DFT results

With B3LYP-D4/C-PCM, we obtain for the second transition state in the aqueous cleavage of the Sn-O bond of Sn(OH)3-OGa(OH)2(H2O) (a cluster model of an oxide of In, Ga, Zn or Sn, such as IGZO or ITO) by oxalic acid (3 further explicit waters, etchant at 1 mol/L, a path on which the metal first binds the new group; at this point: Sn-O forms) a Sn-O distance (forming bond) of 2.744 Å and an angle between the forming bond and the bond to the leaving group of 72 degrees.
With B3LYP-D4/C-PCM, we obtain for the second transition state in the aqueous cleavage of the Sn-O bond of Sn(CH3)2(OH)-OSn(OH)2CH3 (a cluster model of a tin-oxo resist) by HF with H3O⁺ (3 further explicit waters, etchant at 1 mol/L, its parts already together, a path on which the metal first binds the new group; at this point: Sn-O forms and Sn-O breaks) a Sn-O distance (bond to the leaving group) of 2.863 Å, a magnitude of the imaginary frequency of 35 cm-1, a Sn-O distance (forming bond) of 2.389 Å and an angle between the forming bond and the bond to the leaving group of 144 degrees.